{"compound": "Cd8Se5Te3", "space_group": "Pm", "system": "Cl substituting for Se (site 1 of 5), 1 in 10", "method": "LDA", "remark": "doubtful: it includes the strain energy of another functional's geometry", "ΔE_sub [eV]": 0.31}
{"compound": "AlCdAgTe3", "space_group": "Cm", "system": "gallium on the cadmium site, 1 in 6", "method": "HSE06", "ΔE_sub [eV]": 1.29}